Simulation summary

| Compound | Space group | Case | Method | Remark | Substitution energy E_sub [eV] |
|---|---|---|---|---|---|
| ordered Ta0.5Nb0.5N | #174 | C-on-N substitution, 1 in 18 | rev-vdW-DF2 | doubtful: it includes the strain energy of another functional's geometry | 1.68 |
| BaCd11 | #141 | Hg-on-Cd substitution (site 2 of 3), 1 in 22 | vdW-DF-cx | doubtful: it includes the strain energy of another functional's geometry | -0.03 |